Within r²SCAN with semicore states, an O atom (bonded to 2 Ga and 2 Zn at 1.87 to 2.13 Å) in amorphous Ga-Zn-O with Ga:Zn = 1:2 (pristine structure from quench run 4) (remark: such values missed their lab check; a learned potential made the glass) is found to have a ¹⁷O C_Q of -1.42 MHz.

An O atom (bonded to 2 Ga and 1 Zn; 3.06 Å from the defect) at interstitial H (charge -1; as H on metal; nearest metals Ga at 1.6 Å, Zn at 2.3 Å, Zn at 2.4 Å, Ga at 2.7 Å and Zn at 3.1 Å) in amorphous In-Ga-Zn oxide (In:Ga:Zn = 1:3:2) was studied in LAK on r²SCAN geometries (remark: such values missed their lab check; a learned potential made the glass; usually not the lowest form at this charge; the sign means little, as η is near 1), where its ¹⁷O C_Q equals 4.15 MHz.